At the HSE level, BaBiTeS2 in Pm shows a calculated E_g (direct) of 0.74 eV. According to GGA-PBE, Na4(N3)I3 in P-3m1 has a formation energy from the elements of -0.71 eV atom⁻¹. At the GGA-PBE level, Ni2InSe3 in R-3m shows a net spin moment of 0.00 μB per atom. At the r²SCAN+U level, erbium nickelate in P21/c shows a formation energy from the elements of -2.56 eV atom⁻¹. According to HSE, potassium germanium bromide in P21/m has a calculated band-gap energy of 3.83 eV. At the HSE level, CaTiO3 in R-3 shows a net spin moment of 0.00 μB per atom. According to r²SCAN, MgCdSn in P63mc has a net spin moment of 0.00 μB per atom. At the r²SCAN+U level, Ca4MnO5 in C2/m shows a density ρ of 3.72 g/cm³ and an E_compound − E_competing phases of 16 meV/atom. According to r²SCAN+U, Ca5Ti5Ge2F38 in P-1 has a net spin moment of 0.00 μB per atom. At the GGA-PBE level, pyrite-type tin dioxide in Pa-3 shows a net spin moment of 0.00 μB per atom. According to r²SCAN, Rb2Ca(CO3)2 in R-3m has a density ρ of 3.41 g/cm³ and an atomisation energy per atom of 5.42 eV atom⁻¹. According to GGA-PBE, Ba2InBSe5 in Pmc21 has a calculated E_g (direct) of 1.38 eV.